Calculated properties

With r²SCAN, we obtain for a substrate-free layer, 1.04 nm thick, parallel to the (100) plane of AlRu in Pm$\bar{3}$m (7 atomic layers, Al-terminated on both sides, ordered H adlayer of 5.6 atoms/nm² on the top surface) (remark: this method missed its lab check on elements' work functions) an electron work function W, mean of the top and bottom sides of 4.28 eV.
With RPBE on rescaled r2SCAN geometries, we obtain for a free-standing 0.67 nm thick (111) film of Ir in Fm-3m (3 atomic layers) (remark: this method missed its lab check on elements' work functions) a WF of 5.23 eV.
With RPBE//r2SCAN+rVV10, we obtain for F-covered Al(110) at a coverage of 1.1 F atoms/nm², starting from the clean surface (0.90 nm^2 surface supercell) (remark: r2SCAN+rVV10 missed its lab check on level shifts) a surface work function of 4.52 eV and a work-function difference, modified minus unmodified surface of 0.49 eV.
Calculations on a substrate-free layer, 1.02 nm thick, parallel to the (100) plane of ScAl$_3$ in Pm$\bar{3}$m (5 atomic layers, Al-terminated on both sides, ordered O adlayer of 6 atoms/nm² on the top surface) with RPBE on rescaled r2SCAN geometries (remark: this method missed its lab check on elements' work functions) yield an electron work function W, mean of the top and bottom sides of 4.58 eV.
With r2SCAN+rVV10, we obtain for bare cubic TaN(100) (0.77 nm^2 surface supercell) a surface work function of 3.12 eV.
With r²SCAN, we obtain for a free-standing 2.34 nm thick (010) film of NiSi in Pnma (14 atomic layers) (remark: this method missed its lab check on elements' work functions) a WF of 4.86 eV.
With r2SCAN+rVV10, we obtain for a pseudomorphic V film on Pt(110) (2 atomic layers thick) (remark: the slab's magnetism may be an artefact) a workfunction of 3.76 eV, a d$_{min}$(first layer–Pt_sub) of 2.62 angstrom, a Bader charge q per atom, first atomic layer of 0.72 e, an absolute Hirshfeld spin moment per atom of the top layer of 2.41 Bohr magnetons and a top-layer d-band centroid relative to the Fermi energy of 0.89 eV.
Calculations on an adlayer of acac on Si-terminated NiSi2(111) (1.54 nm² cell, acac: acetylacetonate) with rev-vdW-DF2 yield a WF at 0.7 per nm² of 3.86 eV, an adsorbate Bader charge, averaged over the adlayer, at 0.7 adsorbates/nm² of -1.04 e, a WF at 1.3 per nm² of 3.48 eV, an adsorbate Bader charge, averaged over the adlayer, at 1.3 adsorbates/nm² of -1.16 e, a WF at 2.0 per nm² of 3.20 eV and an adsorbate Bader charge, averaged over the adlayer, at 2.0 adsorbates/nm² of -1.18 e.
With r2SCAN+rVV10, we obtain for a pseudomorphic Mg film on Hf(0001) (3 atomic layers thick) (remark: the slab's magnetism may be an artefact) a workfunction of 4.00 eV, a d$_{min}$(first layer–Hf_sub) of 3.20 angstrom and an absolute Hirshfeld spin moment per atom of the top layer of 0.00 Bohr magnetons.
With r2SCAN+rVV10, we obtain for an inhibitor layer of acetic acid (bound by AcOH → C2H3O2* + ½ H2) on clean TiN(100) (lateral cell area 1.78 nm², 0.6 molecules per square nanometre) a work function (WF) of 2.84 eV.
Calculations on a substrate-free layer, 3 nm thick, parallel to the (100) plane of Mo in Im$\bar{3}$m (19-layer slab) with RPBE on rescaled r2SCAN geometries (remark: this method missed its lab check on elements' work functions) yield a WF of 3.64 eV.
Calculations on a pseudomorphic Al film on Ta(100) (3 atomic layers thick) with r2SCAN+rVV10 yield a workfunction of 4.65 eV, a d$_{min}$(first layer–Ta_sub) of 2.78 angstrom, a Bader charge q per atom, first atomic layer of 0.18 e and an absolute Hirshfeld spin moment per atom of the top layer of 0.00 Bohr magnetons.
Calculations on an adlayer of atomic Sc on Sc/Si-terminated ScSi(010) (axes c < a < b) (cell cross-section 1.16 nm^2) with rev-vdW-DF2 (remark: the program warned about an electronic state) yield a WF at 10.3 per nm² of 3.37 eV.
With r2SCAN+rVV10, we obtain for pseudomorphic Ni on graphene (2 atomic layers thick) a workfunction of 5.37 eV, a d$_{min}$(first layer–C_sub) of 3.07 angstrom, a Bader charge q per atom, first atomic layer of -0.01 e, an absolute Hirshfeld spin moment per atom of the top layer of 0.80 Bohr magnetons and a top-layer d-band centroid relative to the Fermi energy of -1.92 eV.
Calculations on AlF* on Al/Ni-terminated NiAl(110) (cell cross-section 0.94 nm^2) with rev-vdW-DF2 yield a WF at 1.1 per nm² of 5.30 eV, an adsorbate Bader charge, averaged over the adlayer, at 1.1 adsorbates/nm² of 0.69 e, a WF at 8.5 per nm² of 4.44 eV, an adsorbate Bader charge, averaged over the adlayer, at 8.5 adsorbates/nm² of 0.41 e, a WF at 9.6 per nm² of 4.44 eV and an adsorbate Bader charge, averaged over the adlayer, at 9.6 adsorbates/nm² of 0.52 e.
Calculations on atomic hydrogen on Ni-terminated delta-Ni$_2$Si(100) (axes b < a < c) (cell cross-section 1.05 nm^2) with rev-vdW-DF2 (remark: at best metastable in rev-vdW-DF2) yield a WF at 15.3 per nm² of 5.30 eV and an adsorbate Bader charge, averaged over the adlayer, at 15.3 adsorbates/nm² of -0.30 e.
With rev-vdW-DF2, we obtain for Si/CoSi(100) adlayer system with atomic Si on the mixed Co/Si termination (cell cross-section 1.17 nm^2) (remark: lies above a mixture of thinner and denser layers in rev-vdW-DF2) a WF at 5.1 per nm² of 4.78 eV, an adsorbate Bader charge, averaged over the adlayer, at 5.1 adsorbates/nm² of 0.12 e, a WF at 7.7 per nm² of 4.73 eV, an adsorbate Bader charge, averaged over the adlayer, at 7.7 adsorbates/nm² of 0.11 e, a WF at 10.2 per nm² of 4.56 eV and an adsorbate Bader charge, averaged over the adlayer, at 10.2 adsorbates/nm² of 0.10 e.
Calculations on C/Co(0001) adlayer system with atomic C (cell cross-section 0.85 nm^2) with rev-vdW-DF2 (remark: the surface itself rearranges; may be far too high, as forms that rebuild the surface were set aside) yield a WF at 11.8 per nm² of 5.45 eV, an adsorbate Bader charge, averaged over the adlayer, at 11.8 adsorbates/nm² of -0.80 e, a WF at 14.1 per nm² of 5.71 eV and an adsorbate Bader charge, averaged over the adlayer, at 14.1 adsorbates/nm² of -0.78 e.
With r²SCAN, we obtain for a free-standing 0.41 nm thick (11-20) film of Ru in P63/mmc (3 atomic layers) (remark: this method missed its lab check on elements' work functions; magnetic here, unlike the bulk, perhaps spuriously) a WF of 4.50 eV.
Calculations on an adlayer of Cp on Al-terminated θ-CuAl2(001) (1.83 nm² cell) with rev-vdW-DF2 yield a WF at 2.2 per nm² of 4.03 eV, an adsorbate Bader charge, averaged over the adlayer, at 2.2 adsorbates/nm² of -1.28 e, a WF at 2.7 per nm² of 4.18 eV, an adsorbate Bader charge, averaged over the adlayer, at 2.7 adsorbates/nm² of -1.61 e, a WF at 3.8 per nm² of 4.17 eV and an adsorbate Bader charge, averaged over the adlayer, at 3.8 adsorbates/nm² of -1.18 e.
Calculations on single Ti atom on freestanding graphene with a divacancy reconstructed into three pentagons and three heptagons (initial adsorption site, periodic layer of 70 atoms per supercell) with r2SCAN+rVV10 yield a work function Φ from the vacuum level on the atom's side of 3.59 eV.
With r2SCAN on rescaled PBEsol geometries, we obtain for a freestanding [110]-oriented nanowire, 0.46 nm in diameter, of Pt in Fm$\bar{3}$m (3 atoms per unit cell) (remark: this method missed its lab check on elements' work functions) a WF of 5.24 eV.
With rev-vdW-DF2, we obtain for an adlayer of atomic O on Al-terminated γ-TiAl(110) (1.37 nm² cell) (remark: the surface itself rearranges; lies above a mixture of thinner and denser layers in rev-vdW-DF2) a WF at 6.6 per nm² of 4.28 eV, an adsorbate Bader charge, averaged over the adlayer, at 6.6 adsorbates/nm² of -1.63 e, a WF at 8.8 per nm² of 4.83 eV, an adsorbate Bader charge, averaged over the adlayer, at 8.8 adsorbates/nm² of -1.60 e, a WF at 11.0 per nm² of 4.67 eV and an adsorbate Bader charge, averaged over the adlayer, at 11.0 adsorbates/nm² of -1.57 e.
With RPBE on rescaled r2SCAN geometries, we obtain for a freestanding [110]-oriented nanowire, 0.6 nm in diameter, of W in Im$\bar{3}$m (8 atoms per unit cell) (remark: this method missed its lab check on elements' work functions) a WF of 4.07 eV.
Calculations on initially bare Ag(100), after adsorbing 9.0 Br per nm² (1.33 nm² cell) with RPBE//r2SCAN+rVV10 (remark: a rebuilt layer, which a real surface needn't reach; r2SCAN+rVV10 missed its lab check on level shifts) yield a surface work function of 5.81 eV and a work-function difference, modified minus unmodified surface of 1.76 eV.
With rev-vdW-DF2, we obtain for an adsorbed N(CH$_3$)$_2$ layer on Si-terminated h-MoSi$_2$(10$\bar{1}$1) (cell cross-section 1.07 nm^2) (remark: the surface itself rearranges; at best metastable in rev-vdW-DF2; may be far too high, as forms that rebuild the surface were set aside) a WF at 7.5 per nm² of 3.01 eV and an adsorbate Bader charge, averaged over the adlayer, at 7.5 adsorbates/nm² of -0.78 e.
With rev-vdW-DF2, we obtain for C$_6$H$_6$-covered Si-terminated tetragonal WSi$_2$(112) (cell cross-section 1.66 nm^2) (remark: a forced packing, past saturation; lies above a mixture of thinner and denser layers in rev-vdW-DF2) a WF at 3.0 per nm² of 4.16 eV and an adsorbate Bader charge, averaged over the adlayer, at 3.0 adsorbates/nm² of -1.05 e.
Calculations on a pseudomorphic Cu film on Rh(111) (3 atomic layers thick) with r2SCAN+rVV10 (remark: the slab's magnetism may be an artefact) yield a workfunction of 4.59 eV, a d$_{min}$(first layer–Rh_sub) of 2.60 angstrom, a Bader charge q per atom, first atomic layer of 0.09 e, an absolute Hirshfeld spin moment per atom of the top layer of 0.00 Bohr magnetons and a top-layer d-band centroid relative to the Fermi energy of -2.40 eV.
Calculations on a substrate-free layer, 4.99 nm thick, parallel to the (110) plane of AlCo in Pm$\bar{3}$m (25-layer slab) with r2SCAN on rescaled PBEsol geometries (remark: this method missed its lab check on elements' work functions) yield a WF of 4.94 eV.
Calculations on a freestanding [110]-oriented nanowire, 0.92 nm in diameter, of TaP in I4$_1$md (wire stoichiometry Ta$_{10}$P$_{10}$, 20 atoms in the 1D unit cell) with RPBE on rescaled r2SCAN geometries (remark: this method missed its lab check on elements' work functions) yield a WF of 4.16 eV.
With r2SCAN+rVV10, we obtain for a pseudomorphic Ru film on Pd(111) (1 ML) (remark: the slab's magnetism may be an artefact) a workfunction of 5.27 eV, a d$_{min}$(first layer–Pd_sub) of 2.68 angstrom, a Bader charge q per atom, first atomic layer of 0.08 e, an absolute Hirshfeld spin moment per atom of the top layer of 1.55 Bohr magnetons and a top-layer d-band centroid relative to the Fermi energy of -1.25 eV.
With PBEsol on rescaled r2SCAN geometries, we obtain for a substrate-free layer, 1.24 nm thick, parallel to the (111) plane of TiSi$_2$ in Fddd (a < b < c setting, 20 atomic planes, Si-terminated top and bottom, as-cut spacing of 0.28 Å to the next Si plane) (remark: this method missed its lab check on elements' work functions; partly reconstructed from the ideal cut) a WF of 4.97 eV.